Calculations on an F atom (bonded to Xe, and to Ga of the surface) of intact adsorbed XeF2 on clean surface of InGaZnO4 in the amorphous phase (adsorbate coverage of 0.86 per nm²) with r²SCAN+rVV10 (remark: one small patch, and a learned potential made the glass; at best metastable, as a reacted form is lower) yield a bond length F-Xe of 2.04 Å, a bond length F-Ga (to the surface) of 2.13 Å and a height above the adsorbate-free surface's top heavy atom of -0.5 Å.